{"compound": "InGaSe2", "space_group": "Pm", "method": "PET-OMat-S+D3(BJ) (machine-learned potential)", "formation energy [eV/atom]": -0.5}